Formula & Symmetry & System & Theory & Result \\
\hline
InAl₃N₃As & P3m1, no. 156 & neutral arsenic-on-nitrogen antisite defect (As_N) (next to 1 Al), (0001) biaxial strain ε = +3% (indexed on the ordered crystal's axes), 32 atoms per cell & DFT (PBEsol) & density of states within about 0.4 eV of the Fermi level 0.110 states/eV per atom \\
Sb₂Te₃ & Pnma, no. 62 & 2D sheet, 2L & PET-OMat-S+D3(BJ) (machine-learned potential) & cleavage energy 0.5 J/m2 \\
CoNiB2 & Amm2 & - & DFT (PBEsol) & volume 8 Å³/atom \\
wurtzite SnC & - & (112̄0) face, H-capped slab of thickness 7.1 Å & HSE06@PBE & ionization energy 5.3 eV \\
Ag₉In₂Sn & P3̄m1, no. 164 & - & DFT (PBEsol) & lattice constant a 5.887 Å; lattice constant c 7.152 Å \\
ordered NaTa₀.₅Nb₀.₅O₃ & R3, no. 146 & - & HSEsol & calculated band gap 4.1 eV \\
Ge2Si3 & C2/m & - & DFT (PBE) & lattice constant a 13.09 Å; lattice constant b 3.946 Å; lattice constant c 9.668 Å \\
ordered Al₀.₅Ga₀.₅Sb & P4̄m2, no. 115 & - & PET-OMat-S (machine-learned potential) & bulk modulus 48 GPa \\
ordered Al₀.₅In₀.₅N & P4̄m2, no. 115 & - & optB88-vdW & bulk modulus 149 GPa \\
Zn2SiO4 & I-42d & neutral Cu interstitial, 28-atom cell, from the pure elements & MACE-MPA-0 (machine-learned potential) & formation energy 3.0 eV \\
ferroelectric LiTaO3 & R3c & N substituting for O, 16.7% N & DFT (r2SCAN) & lattice constant a 5.173 Å; lattice constant c 13.95 Å; mean distance from the doped site to its 4 nearest neighbours 2.157 Å; change in volume per atom 2.368 % \\
In₂Sb₄Se₆Te₃ & - & 2D sheet & DFT (r2SCAN) & calculated band gap 0.4 eV \\